DFT results

Formula, Case, Theory, Remark, Segregation energy from the same sort of site in bulk TiSi2 (negative if bound) (most stable site) [eV]
Co replacing Ti at the (131) twin boundary of C54-type TiSi2, "1.37 solute atoms per nm², with a the shortest axis and c the longest", RPBE, not checked against measurements, -0.68